Calculated properties

MgTaN₂ (space group I4₁/amd, #141), neutral nitrogen vacancy
functional: r2SCAN
vacancy-induced Δμ_tot: 0.00 Bohr magnetons

Bi₃InS₆ (space group R3m, #160), neutral sulfur vacancy
functional: HSE06+D3
vacancy-induced Δμ_tot: 0.00 Bohr magnetons

La₂O₂(O₂) (space group C2/m, #12), neutral lanthanum vacancy
functional: r2SCAN
vacancy-induced Δμ_tot: 3 Bohr magnetons

Hg₃BeS₄ (space group I-42m, #121), neutral mercury vacancy
functional: r2SCAN
vacancy-induced Δμ_tot: 0.00 Bohr magnetons

AgMg2AlSe4 (space group I-42m), neutral Mg vacancy
functional: r2SCAN+rVV10
vacancy-induced Δμ_tot: 2 Bohr magnetons

CuZnPdO₄ (space group Imma, #74), neutral oxygen vacancy
functional: r2SCAN
vacancy-induced Δμ_tot: 0.00 Bohr magnetons

Cr₄ZnGaC₂ (space group P-6m2, #187), neutral gallium vacancy
functional: r2SCAN
vacancy-induced Δμ_tot: -2.56 Bohr magnetons

CoTi2O5 (space group Cmcm), neutral O vacancy
functional: r2SCAN+U
vacancy-induced Δμ_tot: 0.00 Bohr magnetons

MgIr₂O₆ (space group P4₂/mnm, #136), neutral oxygen vacancy
functional: r2SCAN
vacancy-induced Δμ_tot: 0.01 Bohr magnetons

ZrGeTe₃ (space group R-3, #148), neutral germanium vacancy
functional: r2SCAN+rVV10
vacancy-induced Δμ_tot: 0.00 Bohr magnetons

AgIrS2 (space group P21/m), neutral Ag vacancy
functional: r2SCAN
vacancy-induced Δμ_tot: 0.00 Bohr magnetons

Hf₂TlN (space group P6₃/mmc, #194), neutral nitrogen vacancy
functional: r2SCAN
vacancy-induced Δμ_tot: 0.00 Bohr magnetons